Computed values

r2SCAN+rVV10 predicts that a C atom (in a molecule with no bond to the surface; bonded to 3 H and Si; one of 2 alike) of intact adsorbed SiMe2(NMe2)2 on α-cristobalite SiO2(101) with 4.9 single silanols per nm² (coverage 0.61 per nm²) has a bond length C-H of 1.09 Å, a bond length C-Si of 1.86 Å and a height above the adsorbate-free surface's top heavy atom of 3.4 Å.